First-principles data

| crystal | space group | theory | remark | alloy formation enthalpy from the P4/mbm parent compounds Zr2TiGe2 and Nb2TiGe2 [meV atom⁻¹] |
|---|---|---|---|---|
| Ti2Nb3ZrGe4 | Amm2, No. 38 | TPSS | doubtful: it includes the strain energy of another functional's geometry | -2.467 |